DFT results

Crystal  Symmetry  Case  Theory  Result
Ti<sub>5</sub>Ni<sub>3</sub>  #123  -  MS0  density of states within about 0.2 eV of the Fermi level 0.895 states/eV per atom
TiMnFePt  #216  -  LDA  density of states within about 0.2 eV of the Fermi level 0.546 states/eV per atom; mean Fermi velocity 2.824 10⁵ m/s; spin polarisation near the Fermi level 27.62 %; largest spin moment on one atom 3.120 μB
TiNbO<sub>4</sub>  #119  -  PBEsol  density of states within about 0.2 eV of the Fermi level 0.617 states/eV per atom; spin polarisation near the Fermi level 55.17 %; largest spin moment on one atom 0.407 μB
ScCd<sub>2</sub>TaO<sub>6</sub>  #123  -  LDA  density of states within about 0.2 eV of the Fermi level 0.177 states/eV per atom
Zr<sub>2</sub>WTi<sub>2</sub>C<sub>5</sub>  #160  +2% axial strain along [0001] at fixed cross-section  revTPSS  density of states within about 0.2 eV of the Fermi level 0.239 states/eV per atom
Y<sub>2</sub>WMoSi<sub>2</sub>C  #8  +1% uniaxial deformation along [001]  r2SCAN  density of states within about 0.2 eV of the Fermi level 0.240 states/eV per atom; energy relative to the unstrained cell 0.897 meV/atom; uniaxial stress, positive in tension 1.665 GPa
TaRhCoCd  I-4m2  on the lattice of TaRhCoZn  r2SCAN  density of states within about 0.2 eV of the Fermi level 0.355 states/eV per atom; mean Fermi velocity 5.413 10⁵ m/s; largest spin moment on one atom 0.002 μB
As<sub>2</sub>S<sub>2</sub>Te  #139  -  LDA  density of states within about 0.2 eV of the Fermi level 0.338 states/eV per atom
MnFe<sub>5</sub>GeGa  #38  +1.5% axial strain along [010] at fixed cross-section  r2SCAN  density of states within about 0.2 eV of the Fermi level 0.598 states/eV per atom; spin polarisation near the Fermi level -30.08 %; largest spin moment on one atom 2.830 μB
Ag<sub>3</sub>POSe<sub>3</sub>  #8  -  PBEsol  density of states within about 0.2 eV of the Fermi level 0.015 states/eV per atom
La<sub>4</sub>NiPt<sub>3</sub>Sn<sub>2</sub>  #8  (010) in-plane biaxial strain of +2%  PBEsol  density of states within about 0.2 eV of the Fermi level 0.650 states/eV per atom; energy relative to the unstrained cell 5.971 meV/atom; mean in-plane stress, positive in tension 1.980 GPa
NbWMoS<sub>6</sub>  #156  -  HSEsol+SOC  density of states within about 0.2 eV of the Fermi level 0.228 states/eV per atom
NbCo2Al5  I4/mmm  -  PBEsol  density of states within about 0.2 eV of the Fermi level 0.187 states/eV per atom
Hf<sub>6</sub>RhGa<sub>2</sub>  #189  -  mTASK  density of states within about 0.2 eV of the Fermi level 0.809 states/eV per atom
Ti<sub>3</sub>TaCd<sub>2</sub>C<sub>2</sub>  #156  fixed Ti<sub>3</sub>TaIn<sub>2</sub>C<sub>2</sub> cell  SCAN  density of states within about 0.2 eV of the Fermi level 0.557 states/eV per atom
HfZrTaTe<sub>6</sub>  #8  -  vdW-DF-C09  density of states within about 0.2 eV of the Fermi level 0.465 states/eV per atom
La3Li2Sn2  Immm  +2.4% biaxial strain in the (001) plane, other dimensions held  vdW-DF2  density of states within about 0.2 eV of the Fermi level 1.013 states/eV per atom
LaRe<sub>2</sub>B<sub>2</sub>  #139  -  LDA  density of states within about 0.2 eV of the Fermi level 0.486 states/eV per atom
TaPd  #129  +1% uniaxial deformation along [100]  LAK  density of states within about 0.2 eV of the Fermi level 0.453 states/eV per atom; mean Fermi velocity 5.048 10⁵ m/s
La<sub>4</sub>SnPTe<sub>2</sub>  #10  -  HSE06  density of states within about 0.2 eV of the Fermi level 0.297 states/eV per atom
CuIn<sub>4</sub>  #229  -  PBEsol  density of states within about 0.2 eV of the Fermi level 0.390 states/eV per atom
Heusler ZrCo<sub>2</sub>Sn  -  -  WC  density of states within about 0.2 eV of the Fermi level 0.305 states/eV per atom; mean Fermi velocity 3.574 10⁵ m/s; spin polarisation near the Fermi level 55.10 %; largest spin moment on one atom 1.083 μB
CdV<sub>2</sub>Se<sub>4</sub>  #12  -  TM  density of states within about 0.2 eV of the Fermi level 0.515 states/eV per atom
ZrNb<sub>2</sub>C<sub>2</sub>  #71  -  PBEsol  density of states within about 0.2 eV of the Fermi level 0.316 states/eV per atom; shear modulus (Hill average) 135.9 GPa; Young's modulus (Hill average) 335.2 GPa; Poisson's ratio (Hill average) 0.233; longitudinal speed of sound in a polycrystal 7.350 km/s; transverse speed of sound in a polycrystal 4.335 km/s
ordered In<sub>0.5</sub>Ga<sub>1.5</sub>NAs  #8  P = 3 GPa  rSCAN  density of states within about 0.2 eV of the Fermi level 0.062 states/eV per atom
Ni<sub>2</sub>CuSn  #59  -  PBEsol  density of states within about 0.2 eV of the Fermi level 0.526 states/eV per atom
BaCuGe<sub>2</sub>  #166  -  BLYP  density of states within about 0.2 eV of the Fermi level 0.421 states/eV per atom; mean Fermi velocity 6.046 10⁵ m/s
HNiTe<sub>2</sub>  #31  -  LAK  density of states within about 0.2 eV of the Fermi level 0.264 states/eV per atom
CoNiCu<sub>3</sub>  #44  P = 10 GPa  PBEsol  density of states within about 0.2 eV of the Fermi level 0.949 states/eV per atom; spin polarisation near the Fermi level -59.94 %; largest spin moment on one atom 1.492 μB
Zr2Ta2NbCo  C2/m  -1% uniaxial strain along [001]  MS1  density of states within about 0.2 eV of the Fermi level 0.730 states/eV per atom
Y2ScIrAl3Sn2  Amm2  on the lattice of Y2ScIrGa3Sn2  HSE06  density of states within about 0.2 eV of the Fermi level 0.217 states/eV per atom
Cd<sub>3</sub>Y<sub>4</sub>Fe<sub>2</sub>  #10  fixed Mg<sub>3</sub>Y<sub>4</sub>Fe<sub>2</sub> cell  HSE06  density of states within about 0.2 eV of the Fermi level 0.623 states/eV per atom; spin polarisation near the Fermi level -13.56 %; largest spin moment on one atom 3.050 μB